[optB86b-vdW] few-layer WS2 (N = 5, stacking order AbA BcB AbA BcB AbA), sites lettered from the bottom, anions in capitals (remark: not checked against measurements): mean electrostatic potential at the atomic positions in layer 2 referenced to that in layer 1 (bottom layer counted first) = -48.8 mV, mean electrostatic potential at the atomic positions in layer 3 referenced to that in layer 2 (bottom layer counted first) = 56.4 mV, mean electrostatic potential at the atomic positions in layer 4 referenced to that in layer 3 (bottom layer counted first) = -56.4 mV, mean electrostatic potential at the atomic positions in layer 5 referenced to that in layer 4 (bottom layer counted first) = 48.8 mV
[optB86b-vdW] 4-layer WSe2 with AbA BaB AcA CaC stacking, sites lettered from the bottom, anions in capitals (remark: not checked against measurements): mean electrostatic potential at the atomic positions in layer 2 referenced to that in layer 1 (bottom layer counted first) = 8.2 mV, mean electrostatic potential at the atomic positions in layer 3 referenced to that in layer 2 (bottom layer counted first) = -49.1 mV, mean electrostatic potential at the atomic positions in layer 4 referenced to that in layer 3 (bottom layer counted first) = -9.7 mV
[optB86b-vdW] 5-layer stack of BN in Ab Ba Ac Cb Bc stacking, sites lettered from the bottom, anions in capitals (remark: not checked against measurements): mean electrostatic potential at the atomic positions in layer 2 referenced to that in layer 1 (bottom layer counted first) = 26.0 mV, mean electrostatic potential at the atomic positions in layer 3 referenced to that in layer 2 (bottom layer counted first) = 143.7 mV, mean electrostatic potential at the atomic positions in layer 4 referenced to that in layer 3 (bottom layer counted first) = 142.9 mV, mean electrostatic potential at the atomic positions in layer 5 referenced to that in layer 4 (bottom layer counted first) = -19.2 mV